First-principles data

* orthorhombic ordered Sc$_{0.25}$In$_{0.5}$Ga$_{0.25}$N (#25): HSE06 hybrid DFT E$_f$ -0.34 eV per atom
* rhombohedral Y$_2$AgC (#166): r²SCAN+SOC E$_f$ -0.37 eV per atom
* tetragonal Mo$_5$RhAl$_2$ (#115): SevenNet-0 (machine-learned potential) E$_f$ -0.32 eV per atom
* triclinic HfSe$_2$Cl$_2$ (#2): r²SCAN+D3(BJ) E$_f$ -1.53 eV per atom
* cubic MgTiNiCu (#216): MACE-MPA-0 (machine-learned potential) E$_f$ -0.18 eV per atom
* rhombohedral Nb$_2$AuC (#166): r2SCAN meta-GGA E$_f$ -0.50 eV per atom
* orthorhombic CrAu$_5$ (#47): r2SCAN meta-GGA E$_f$ -0.06 eV per atom
* NaTlSe2 (R-3m): PET-OMat-S (machine-learned potential) E$_f$ -0.51 eV per atom
* monoclinic ordered SrMgPtSi$_{1.5}$Ge$_{0.5}$ (#5): DFT (PBEsol) E$_f$ -0.67 eV per atom
* hexagonal ordered Cu$_3$In$_{0.5}$Ga$_{0.5}$ (#187): DFT (PBEsol) E$_f$ -0.04 eV per atom
* rhombohedral DyAlO$_3$ (#167): DFT (PBEsol) E$_f$ -3.35 eV per atom [experimental value: DyAlO3 (perovskite, Pnma): formation enthalpy -1794.6 kJ/mol (298 K)]
* monoclinic AlPt$_2$Si$_2$ (#12): MACE-MPA-0 (machine-learned potential) E$_f$ -0.57 eV per atom
* tetragonal Sc$_2$ZrAlN (#123): MS2 E$_f$ -1.07 eV per atom
* chalcopyrite ZnGeSb$_2$: HSE06 hybrid DFT E$_f$ -0.07 eV per atom
* Zn2SnO4 (Imma): r2SCAN meta-GGA E$_f$ -1.58 eV per atom
* NbMoW10 (P-1): DFT (PBEsol) E$_f$ -0.03 eV per atom